{"compound": "hexagonal CaPd2Cu3", "space_group": "P6/mmm", "system": "(30-31)-oriented surface", "method": "DFT (r2SCAN)", "work function Φ [eV]": 3.9}
{"compound": "tetragonal Hf3Cu4", "space_group": "I4/mmm", "method": "DFT (r2SCAN)", "remark": "the magnetic order is undecided", "largest site-resolved magnetic moment [Bohr magnetons]": 0.13, "Js [T]": 0.03, "magnitude of the spin polarisation P at the Fermi energy [%]": 2, "energy change from FM to the most stable non-FM ordering [meV per magnetic atom]": 0.0}